{"compound": "a free-standing (111) film of 5 cation layers cut from polar orthorhombic (Pca21) ZrO2", "system": "polar axis c, with 2 × (OH⁻ added on the positive face and H⁺ added on the negative face) per 46 Å² cell", "method": "r²SCAN on r²SCAN+rVV10 geometries", "remark": "not checked against measurements; includes the effect of the field from its faces' net charge", "slab energy in excess of the bulk crystal and free H2O at 0 K, divided by the total area of both surfaces [J/m²]": 0.717, "energy with respect to the bulk monoclinic (P21/c) phase and isolated H2O at 0 K [meV per cation]": 254.9, "H2O adsorption energy per pair of charges placed on the faces, relative to the clean slab (negative if exothermic) [eV]": -1.802}
{"compound": "a free-standing (011) film of 8 cation layers cut from polar orthorhombic (Pca21) Hf0.5Zr0.5O2", "system": "polar axis c, Hf and Zr in alternate planes, with 2 × (OH⁻ added on the positive face and H⁺ added on the negative face) per 37 Å² cell", "method": "LDA on r²SCAN+rVV10 geometries", "remark": "not checked against measurements; includes the effect of the field from its faces' net charge", "slab energy in excess of the bulk crystal and free H2O at 0 K, divided by the total area of both surfaces [J/m²]": 0.977, "energy with respect to the bulk monoclinic (P21/c) phase and isolated H2O at 0 K [meV per cation]": 329.1}
{"compound": "a free-standing (101) film of 8 cation layers cut from polar orthorhombic (Pca21) HfO2", "system": "polar axis c, at -1.5% biaxial strain, bare, faces named by its polarization as cut", "method": "one-shot HSE06 on r²SCAN+rVV10 orbitals and geometries", "remark": "not checked against measurements; the film left that phase as it relaxed, and what it became depends on the search", "slab excess energy over the equally strained bulk, divided by the combined area of both faces [J/m²]": 1.786, "relative energy (unstrained monoclinic P21/c bulk taken as zero) [meV per cation]": 586.4}